Calculated properties

## Al5CoPd4(1 0 1) surface (space group #123), 5.8 Å film
HSE06 results
density of electronic states g(E) within roughly 0.2 eV on either side of the Fermi level: 0.307 states/eV per atom
DOS spin polarization near EF: -5.18 %
largest local magnetic moment (spin contribution): 1.481 Bohr magnetons

## Ge2Ni2Tb(1 0 0) surface (space group #139), 4.0 Å film
PBEsol results
density of electronic states g(E) within roughly 0.2 eV on either side of the Fermi level: 2.107 states/eV per atom
DOS spin polarization near EF: -66.38 %
largest local magnetic moment (spin contribution): 5.751 Bohr magnetons

## Cr6Ta7(10-11) surface (space group #166), 4.2 Å film
r²SCAN results
density of electronic states g(E) within roughly 0.2 eV on either side of the Fermi level: 1.225 states/eV per atom

## C4HfNbTa2 (space group #160)
r²SCAN results
density of electronic states g(E) within roughly 0.2 eV on either side of the Fermi level: 0.278 states/eV per atom

## B4HfNb2(1 0 0) surface (space group #71), 7.9 Å film
HSEsol results
density of electronic states g(E) within roughly 0.2 eV on either side of the Fermi level: 0.215 states/eV per atom

## InPd2Zr, slab model of the (110) surface, about 7 Å thick, with Ga for the outermost In
BLYP results
remark: doubtful
density of electronic states g(E) within roughly 0.2 eV on either side of the Fermi level: 0.706 states/eV per atom

## AlInPt4Y2(10-10) surface (space group #164), 7.7 Å film
r²SCAN results
remark: doubtful
density of electronic states g(E) within roughly 0.2 eV on either side of the Fermi level: 0.443 states/eV per atom

## La2SSeTe4 (space group #38)
rVV10 results
density of electronic states g(E) within roughly 0.2 eV on either side of the Fermi level: 0.176 states/eV per atom

## Hg2ORb4(1 1 0) surface (space group #12), 12.3 Å film
vdW-DF3-opt1 results
density of electronic states g(E) within roughly 0.2 eV on either side of the Fermi level: 0.464 states/eV per atom

## In5P2Sb3, (010) film, about 9 Å thick (on the ordered crystal's own axes), with Ga for the outermost In
PBEsol results
remark: doubtful
density of electronic states g(E) within roughly 0.2 eV on either side of the Fermi level: 0.571 states/eV per atom

## MgLaPd2Al (space group P4/nmm), (100) surface, 10.7 Å film
r²SCAN+rVV10 results
density of electronic states g(E) within roughly 0.2 eV on either side of the Fermi level: 0.583 states/eV per atom

## AuBi(1 1 0) surface (space group #225), 18.6 Å film
v2-sregTM results
density of electronic states g(E) within roughly 0.2 eV on either side of the Fermi level: 0.496 states/eV per atom

## CoFe4Mn(11-20) surface (space group #156), 7.3 Å film
GAM results
density of electronic states g(E) within roughly 0.2 eV on either side of the Fermi level: 1.217 states/eV per atom
DOS spin polarization near EF: -59.72 %
largest local magnetic moment (spin contribution): 3.755 Bohr magnetons

## Ir3Sc4(0001) surface (space group #166), 21.9 Å film
r²SCAN results
density of electronic states g(E) within roughly 0.2 eV on either side of the Fermi level: 0.570 states/eV per atom

## AgInSn(11-20) surface (space group #160), 8.4 Å film
optB88-vdW results
density of electronic states g(E) within roughly 0.2 eV on either side of the Fermi level: 0.383 states/eV per atom

## CRhV2(11-20) surface (space group #160), 8.5 Å film
BEEF-vdW results
density of electronic states g(E) within roughly 0.2 eV on either side of the Fermi level: 0.921 states/eV per atom

## Sc2CoGa, (110) film, about 9 Å thick, with Al for the outermost Ga
HSEsol results
density of electronic states g(E) within roughly 0.2 eV on either side of the Fermi level: 0.539 states/eV per atom

## fluorite-type AuIn2
LDA results
density of electronic states g(E) within roughly 0.2 eV on either side of the Fermi level: 0.344 states/eV per atom
average Fermi velocity: 11.53 10⁵ m/s

## Sr2CuGa (space group R3m)
HSE06 results
density of electronic states g(E) within roughly 0.2 eV on either side of the Fermi level: 0.644 states/eV per atom
average Fermi velocity: 3.962 10⁵ m/s

## MoNiB2, (001) film, about 13 Å thick (on the ordered crystal's own axes)
HSE12 results
density of electronic states g(E) within roughly 0.2 eV on either side of the Fermi level: 0.166 states/eV per atom

## Mo2NbV6, slab model of the (001) surface, about 9 Å thick (on the ordered crystal's own axes), with Cr for the outermost V
r²SCAN results
density of electronic states g(E) within roughly 0.2 eV on either side of the Fermi level: 1.130 states/eV per atom

## Cu5GePd6, slab model of the (010) surface, about 13 Å thick (on the ordered crystal's own axes), with Pt for the outermost Cu
PBEsol results
density of electronic states g(E) within roughly 0.2 eV on either side of the Fermi level: 0.544 states/eV per atom

## AgAuInY(1 1 0) surface (space group #216), 7.3 Å film
r²SCAN results
density of electronic states g(E) within roughly 0.2 eV on either side of the Fermi level: 0.625 states/eV per atom

## MgSn5 (space group #189)
rev-vdW-DF2 results
density of electronic states g(E) within roughly 0.2 eV on either side of the Fermi level: 0.504 states/eV per atom